Simulation summary

monoclinic Ga5AlPNAs4 in Cm, monoclinic by GGA-PBEsol → alloy formation enthalpy from the Cm parent compounds Ga5AlN2As4 and Ga5AlP2As4 21.31 meV per atom